formula & case & method & result \\
\hline
zinc-blende silicon carbide & silicon-site magnesium, 3C polytype, charge -1, spin 1/2, about C3v symmetry, nucleus: C with 3 Si at 1.82 to 1.83 Å and 1 Mg at 2.06 Å, 3.44 Å from the atom with the most spin, mean of 3 alike & DD-PBE0 on HSE06 geometries & ¹³C isotropic hyperfine parameter a_iso 4.09 MHz; b(¹³C) (where A∥ = a + 2b) 4.41 MHz; integrated spin magnetization in the atom's Voronoi volume 0.040 electrons \\
cubic diamond (carbon) & beryllium-nitrogen pair (Be_C–N_C), charge 0, spin 1/2, about Cs symmetry, nucleus: C with 4 C at 1.53 to 1.55 Å, 2.41 Å from the atom with the most spin & HSE & ¹³C isotropic hyperfine parameter a_iso 18.3 MHz; b(¹³C) (where A∥ = a + 2b) 4.88 MHz; integrated spin magnetization in the atom's Voronoi volume 0.034 electrons; net s-electron spin within the atom's projector augmented-wave sphere 0.003 electrons; site-projected net spin of p character (PAW sphere) 0.025 electrons \\